DFT results

Hg$_2$GeSe$_4$ (space group I-4) | r²SCAN | density: 6.89 g/cm^3 | E$_{hull}$ (compound itself excluded from the hull): -9 meV/atom | atomization energy per atom: 2.43 eV/atom; vs experiment: density = 7.241 g/cm³ (low-temperature tetragonal, 150 K, calculated from lattice parameters, X-ray)